DFT results

crystal	space group	functional	lowest direct exciton energy (G0W0+BSE) [eV]	computed electron–hole binding energy counted in the optical gap E$_{opt}$ [eV]
clinopyroxene MgGeO3	C2/c	G0W0 with the Bethe-Salpeter equation (from r²SCAN)	5.44	0.52
magnesium metastannate	R3c	G0W0 with the Bethe-Salpeter equation (from r²SCAN)	4.68	0.31